DFT results

| crystal | case | theory | remark | initial-state contribution to the Mo 3d5/2 core-level shift relative to Mo bonded to 2 O and 2 Cl in gas-phase MoO2Cl2 [eV] |
|---|---|---|---|---|
| hydroxylated bixbyite Y2O3(111), with 3.1 bridging OH per nm² | Mo atom (in ClMoO2; bonded to 2 O and Cl, and to 2 O of the surface) of reacted MoO2Cl2 (split into ClMoO2 (on O and Y) and Cl (on Y)), coverage 0.52 per nm² | r2SCAN ΔSCF on r2SCAN+rVV10 geometries | not checked against measurements; other products may be lower; less sure for a transition metal in a compound | -1.88 |
| bare Si(111), with adatoms and rest atoms (2×2) | Mo atom (in ClMoO2; bonded to 2 O and Cl, and to Si of the surface) of reacted MoO2Cl2 (split into ClMoO2 (on Si) and Cl (on Si)), coverage 0.65 per nm² | r2SCAN ΔSCF on r2SCAN+rVV10 geometries | not checked against measurements; the real surface's full reconstruction is left out; other products may be lower; about the mean of a spin-split line; less sure for a transition metal in a compound | -2.34 |